| crystal | space group | system | functional | surface energy [J/m²] |
|---|---|---|---|---|
| MgAu | I41/amd | (116) surface | DFT (r2SCAN) | 0.99 |
| K3BSe3 | P21/m | (011) surface | r2SCAN+rVV10 | 0.28 |
| ordered Ta0.5Nb0.5O2 | Pc, no. 7 | (010)-oriented surface | DFT (r2SCAN) | 1.21 |
| SbAs3Te6 | P21/m, no. 11 | (20-5)-oriented surface | r2SCAN+rVV10 | 0.21 |